Calculations on a F<sub>i</sub><sup>0</sup> center in PbS (P6<sub>3</sub>mc) (36-atom supercell) with r²SCAN+rVV10 yield a max. displacement of host atoms of 0.499 Å. With DFT-PBE, we obtain for a N<sub>i</sub><sup>0</sup> center in ordered Co<sub>2</sub>Si<sub>0.75</sub>Ge<sub>0.25</sub> (Pm) (24-atom supercell) a max. displacement of host atoms of 0.382 Å. With DFT-PBEsol, we obtain for a Cs<sub>i</sub><sup>0</sup> center in CsNiCl<sub>3</sub> (P6<sub>3</sub>/mmc) (30-atom supercell) a max. displacement of host atoms of 1.211 Å. With DFT-PBE, we obtain for a neutral N interstitial in antifluorite Be2B (Fm-3m) (48-atom cell) a max. displacement of host atoms of 2.095 Å. With DFT-PBEsol, we obtain for a neutral O interstitial in 6H-SiC (P63mc) (48-atom cell) a max. displacement of host atoms of 0.470 Å. Calculations on a S<sub>i</sub><sup>0</sup> center in GeSSe (P3m1) (24-atom supercell) with PBE+D3(BJ) yield a max. displacement of host atoms of 0.472 Å. Calculations on a neutral Sr interstitial in Ba3SrS4 (Pm-3m) (32-atom cell) with DFT-PBE yield a max. displacement of host atoms of 0.871 Å. With DFT-PBEsol, we obtain for a P<sub>i</sub><sup>0</sup> center in cubic InP (F-43m) (32-atom supercell) a max. displacement of host atoms of 0.890 Å. With DFT-r2SCAN, we obtain for a Mg<sub>i</sub><sup>0</sup> center in SrMg<sub>2</sub>Bi<sub>2</sub> (P-3m1) (30-atom supercell) a max. displacement of host atoms of 0.081 Å. Calculations on a neutral In interstitial in In4TeSe2S (R3m) (32-atom cell) with PBE+D3(BJ) yield a max. displacement of host atoms of 0.531 Å. With DFT-PBEsol, we obtain for an O<sub>i</sub><sup>0</sup> center in ordered In<sub>0.5</sub>Al<sub>0.5</sub>N (P3m1) (36-atom supercell) a max. displacement of host atoms of 0.668 Å. With rev-vdW-DF2, we obtain for a Ge<sub>i</sub><sup>0</sup> center in ordered Sn<sub>0.5</sub>Ge<sub>0.5</sub>Se (Pmc2<sub>1</sub>) (32-atom supercell) a max. displacement of host atoms of 1.192 Å. Calculations on an In<sub>i</sub><sup>0</sup> center in In<sub>6</sub>P<sub>3</sub>As<sub>2</sub>Sb (P-4m2) (24-atom supercell) with DFT-PBEsol yield a max. displacement of host atoms of 1.865 Å. With DFT-PBEsol, we obtain for a Ge<sub>i</sub><sup>0</sup> center in TiGeCSi (P3m1) (36-atom supercell) a max. displacement of host atoms of 3.212 Å. With DFT-PBE, we obtain for a neutral Cu interstitial in La3YO6 (P3m1) (30-atom cell) a max. displacement of host atoms of 0.895 Å. With DFT-r2SCAN, we obtain for a V<sub>I</sub><sup>0</sup> center (site 1 of 3) in NaAlI<sub>4</sub> (Pnma) (24-atom supercell) a max. displacement of host atoms of 0.208 Å.